First-principles data

Sr2CuWO6 in C2/m by PBEsol → formation energy per atom -2.3 eV atom⁻¹
Ta3CoNi2Si3 in P3m1 by RPA@r2SCAN → formation energy per atom -0.1 eV atom⁻¹
Zr3NbCN3 in Amm2 by LDA (remark: doubtful: it includes the strain energy of another functional's geometry) → formation energy per atom -1.7 eV atom⁻¹
Li2Ba2AsBi in Amm2 by vdW-DF-C09 (remark: doubtful: it includes the strain energy of another functional's geometry) → formation energy per atom -1.0 eV atom⁻¹
YPd2Zn in P63/mmc by LAK (remark: doubtful: it includes the strain energy of another functional's geometry) → formation energy per atom -0.7 eV atom⁻¹
CeCoAl4 in Cmcm by PBEsol → formation energy per atom -0.5 eV atom⁻¹
Eu2GeN2O2 in P-3m1 by SevenNet-0 (machine-learned potential) → formation energy per atom -1.2 eV atom⁻¹
Fe2ZnGa in I4/mmm by HSE06 (remark: doubtful: it includes the strain energy of another functional's geometry) → formation energy per atom 0.0 eV atom⁻¹